In-Ga-Zn oxide (amorphous, 2:1:1 metal atomic ratio), O atom (bonded to 1 In, 1 Ga and 1 Zn; 2.97 Å from the defect) at an O vacancy holding one H (charge -1; as H on metal; the missing O was bonded to 1 In and 2 Ga; nearest metals Ga at 1.8 Å, In at 2.1 Å, Ga at 2.7 Å, In at 3.2 Å and Zn at 3.3 Å) by HSE06 on r2SCAN geometries (remark: such values missed their lab check; a learned potential made the glass; it may ionize in a larger cell; metals trap two of the electrons, and in HSE06 such forms are almost never as stable as charge +1; includes a lasting rearrangement of the glass) → ¹⁷O quadrupolar coupling constant C_Q 5.64 MHz
bare Ru(0001), tricarbonyl(2,3-dimethylbutadiene)ruthenium adsorbed on a full inhibitor layer of butanal (bound by butanal → C4H7O* + ½ H2; 3.8 per nm²), less one molecule per cell,, 1.57 nm² cell by transition-state theory on optB88-vdW//r2SCAN+rVV10 (remark: not checked against measurements; it binds more strongly between the inhibitors; with estimated vibrations) → log10 of the molecular desorption rate constant in s⁻¹ at 150 °C 11.8
a-Al2SiO5, reaction Si-O + HF → Si-F + H-O of one molecule with one Si-O bond, attack on Si bonded to 4 O, cleaving one typical 1.63 Å bond to O that bridges 2 Si at 170° by transition-state theory on r2SCAN+rVV10 (remark: not checked against measurements; a learned potential made the glass; other bonds change too; the search is unsure in glasses with a metal; the highest of 2 saddles; rough, as the saddle's unstable mode wasn't resolved; no tunnelling or back reaction) → log10 of the reaction rate per bond in s⁻¹ at 400 °C, in equilibrium with the gas at 1 bar -1.8, log10 of the reaction rate per bond in s⁻¹ at 900 °C, in equilibrium with the gas at 1 bar 1.2
bare Si(100), with buckled dimers (p(2×2)), surface Si atom (bonded to 2 Si, and to Cl and P of the adsorbate; 0.1 Å below the adsorbate-free surface's top heavy atom) beside reacted PCl3 (split into P (on Si) and 3 × Cl (on Si)), coverage 0.85 per nm² by r2SCAN+rVV10 (remark: other products may be lower) → d_Si-Si 2.36 angstrom, length of the Si-Cl bond to the adsorbed species 2.10 angstrom, length of the Si-P bond to the adsorbed species 2.21 angstrom
tungsten aluminum boride MAB phase, (011) surface orientation, in-plane transport direction orthogonal to [100], no grain boundaries, purely diffuse surface scattering by r2SCAN + a Boltzmann size-effect model (remark: not checked against measurements; its bulk resistivity comes from a calculation that missed its lab check) → film resistivity ρ at t = 5 nm, T = 295 K 109 μΩ·cm, film resistivity ρ at t = 10 nm, T = 295 K 82.7 μΩ·cm, film resistivity ρ at t = 20 nm, T = 295 K 68.6 μΩ·cm
Si-terminated ZrSi2(021) surface with one Si atom at 5.6 Å depth replaced by Al, axes c < a < b by r2SCAN+rVV10 on rescaled rev-vdW-DF2 geometries (remark: the same calculation in rev-vdW-DF2 missed its lab check on pure metals) → E_f(Al_Si) with respect to solid Al and Si 0.54 eV
molybdenum (space group Im-3m), freestanding 1.18-nm-thick (111)-oriented thin film, 13 monolayers by r2SCAN (remark: this method missed its lab check on elements' work functions) → electron work function 3.90 eV
2H-aluminum nitride, sodium incorporated on the aluminum sublattice (NaAl), in the q = -2 charge state by PBEsol (partly with r2SCAN force constants) + T-matrix (remark: not checked against measurements; the defect's scattering is probably a little low; a weak resonance can come from the cell's size) → resonant frequency of phonon–defect scattering 5.0 THz